We ran HSE on La2Ti3O9 in I23, No. 197 and found that its calculated least direct gap is 3.46 eV.
When TaO(PO4) in Pnma is calculated with r²SCAN, the calculated least direct gap is 4.45 eV.
We ran HSE on Ca2ZnAlO3(PO4) in P21 and found that its calculated least direct gap is 5.94 eV.
We ran PBE0 on Ba3Te2O7 in C2/c, No. 15 and found that its calculated least direct gap is 4.28 eV, its density is 5.96 g/cm³ and its energy above competing phases is 97 meV/atom.